DFT results

## Heusler Pd2ZrAl in Fm-3m
r²SCAN results
photon-energy span of the optically clear window above the lowest-lying plasmon mode: 0.00 eV
energy width of the hyperbolic regime: 0.00 eV
chroma in the L*a*b* color space: 7
lightness index L*: 69
CIELAB a*: -4
b* (yellowness/blueness): 5

## BiO2 in P42/mnm
r²SCAN results
photon-energy span of the optically clear window above the lowest-lying plasmon mode: 0.77 eV
energy width of the hyperbolic regime: 0.00 eV
chroma in the L*a*b* color space: 18
lightness index L*: 43
CIELAB a*: -5
b* (yellowness/blueness): -17

## YBCl in Cmcm
r2SCAN+rVV10 results
photon-energy span of the optically clear window above the lowest-lying plasmon mode: 0.00 eV
energy width of the hyperbolic regime: 1.64 eV
chroma in the L*a*b* color space: 12
lightness index L*: 61
CIELAB a*: -7
b* (yellowness/blueness): -10

## K3Au2C6 in P-3m1
r2SCAN+rVV10 results
photon-energy span of the optically clear window above the lowest-lying plasmon mode: 1.00 eV
energy width of the hyperbolic regime: 0.33 eV
chroma in the L*a*b* color space: 23
lightness index L*: 39
CIELAB a*: -3
b* (yellowness/blueness): -22

## PdTeI in P42/mmc
r2SCAN+rVV10 results
photon-energy span of the optically clear window above the lowest-lying plasmon mode: 0.00 eV
energy width of the hyperbolic regime: 1.01 eV
chroma in the L*a*b* color space: 2
lightness index L*: 77
CIELAB a*: 1
b* (yellowness/blueness): 2

## LiMg3Au4Ge4 in P-43m
r²SCAN results
photon-energy span of the optically clear window above the lowest-lying plasmon mode: 0.00 eV
energy width of the hyperbolic regime: 0.00 eV
chroma in the L*a*b* color space: 53
lightness index L*: 84
CIELAB a*: -2
b* (yellowness/blueness): 53

## SrBiI in P4/nmm
r²SCAN results
photon-energy span of the optically clear window above the lowest-lying plasmon mode: 0.03 eV
energy width of the hyperbolic regime: 2.10 eV
chroma in the L*a*b* color space: 50
lightness index L*: 78
CIELAB a*: 4
b* (yellowness/blueness): 50

## KSe in P6_3/m
r²SCAN results
photon-energy span of the optically clear window above the lowest-lying plasmon mode: 1.74 eV
energy width of the hyperbolic regime: 1.38 eV
chroma in the L*a*b* color space: 9
lightness index L*: 34
CIELAB a*: -1
b* (yellowness/blueness): -9

## Sc3Ti2N5 in I4/mmm
r²SCAN results
photon-energy span of the optically clear window above the lowest-lying plasmon mode: 0.13 eV
energy width of the hyperbolic regime: 0.00 eV
chroma in the L*a*b* color space: 10
lightness index L*: 50
CIELAB a*: -4
b* (yellowness/blueness): -9

## BaMg2IrH8 in R-3m
r2SCAN+rVV10 results
photon-energy span of the optically clear window above the lowest-lying plasmon mode: 0.00 eV
energy width of the hyperbolic regime: 0.00 eV
chroma in the L*a*b* color space: 40
lightness index L*: 45
CIELAB a*: 32
b* (yellowness/blueness): 24

## ReO2F in P4/mmm
r2SCAN+rVV10 results
photon-energy span of the optically clear window above the lowest-lying plasmon mode: 0.30 eV
energy width of the hyperbolic regime: 2.37 eV
chroma in the L*a*b* color space: 1
lightness index L*: 85
CIELAB a*: 0.00
b* (yellowness/blueness): 1

## cubic perovskite SrIrO3 in Pm-3m
r²SCAN results
photon-energy span of the optically clear window above the lowest-lying plasmon mode: 0.76 eV
energy width of the hyperbolic regime: 0.18 eV
chroma in the L*a*b* color space: 20
lightness index L*: 46
CIELAB a*: -1
b* (yellowness/blueness): -20

## Li2RaBi2 in P4/nmm
r2SCAN+rVV10 results
photon-energy span of the optically clear window above the lowest-lying plasmon mode: 0.25 eV
energy width of the hyperbolic regime: 1.19 eV
chroma in the L*a*b* color space: 27
lightness index L*: 51
CIELAB a*: 20
b* (yellowness/blueness): -18

## Ca2AgO3 in Immm
r2SCAN+rVV10 results
photon-energy span of the optically clear window above the lowest-lying plasmon mode: 0.86 eV
energy width of the hyperbolic regime: 1.95 eV
chroma in the L*a*b* color space: 29
lightness index L*: 59
CIELAB a*: 16
b* (yellowness/blueness): 25

## Zr2SeS2 in Immm
r²SCAN results
photon-energy span of the optically clear window above the lowest-lying plasmon mode: 0.00 eV
energy width of the hyperbolic regime: 0.22 eV
chroma in the L*a*b* color space: 19
lightness index L*: 54
CIELAB a*: 15
b* (yellowness/blueness): -10

## half-Heusler MgNiSb in F-43m
r²SCAN results
photon-energy span of the optically clear window above the lowest-lying plasmon mode: 0.00 eV
energy width of the hyperbolic regime: 0.00 eV
chroma in the L*a*b* color space: 42
lightness index L*: 52
CIELAB a*: 36
b* (yellowness/blueness): -20

## CaZnI in P-3m1
r2SCAN+rVV10 results
photon-energy span of the optically clear window above the lowest-lying plasmon mode: 0.00 eV
energy width of the hyperbolic regime: 1.05 eV
chroma in the L*a*b* color space: 30
lightness index L*: 73
CIELAB a*: -6
b* (yellowness/blueness): 29

## KTa3S6 in P-62m
r²SCAN results
photon-energy span of the optically clear window above the lowest-lying plasmon mode: 1.31 eV
energy width of the hyperbolic regime: 0.75 eV
chroma in the L*a*b* color space: 9
lightness index L*: 54
CIELAB a*: 2
b* (yellowness/blueness): -8

## KNaAu in Pnma
r²SCAN results
photon-energy span of the optically clear window above the lowest-lying plasmon mode: 0.33 eV
energy width of the hyperbolic regime: 0.00 eV
chroma in the L*a*b* color space: 35
lightness index L*: 77
CIELAB a*: -5
b* (yellowness/blueness): 35

## SrPo6Te2 in P4/nmm
r²SCAN results
photon-energy span of the optically clear window above the lowest-lying plasmon mode: 0.00 eV
energy width of the hyperbolic regime: 0.63 eV
chroma in the L*a*b* color space: 5
lightness index L*: 95
CIELAB a*: 1
b* (yellowness/blueness): -4

## IrI2F2 in Cmmm
r²SCAN results
photon-energy span of the optically clear window above the lowest-lying plasmon mode: 0.28 eV
energy width of the hyperbolic regime: 0.92 eV
chroma in the L*a*b* color space: 9
lightness index L*: 66
CIELAB a*: -7
b* (yellowness/blueness): 4

## KCu2S2 in P-3m1
r²SCAN results
photon-energy span of the optically clear window above the lowest-lying plasmon mode: 0.20 eV
energy width of the hyperbolic regime: 0.58 eV
chroma in the L*a*b* color space: 7
lightness index L*: 37
CIELAB a*: 6
b* (yellowness/blueness): -4

## SrYS2 in Fd-3m
r²SCAN results
photon-energy span of the optically clear window above the lowest-lying plasmon mode: 1.86 eV
energy width of the hyperbolic regime: 0.00 eV
chroma in the L*a*b* color space: 55
lightness index L*: 44
CIELAB a*: 46
b* (yellowness/blueness): 30

## BaNb2O5 in Cmmm
r²SCAN results
photon-energy span of the optically clear window above the lowest-lying plasmon mode: 1.56 eV
energy width of the hyperbolic regime: 1.29 eV
chroma in the L*a*b* color space: 26
lightness index L*: 69
CIELAB a*: -9
b* (yellowness/blueness): 24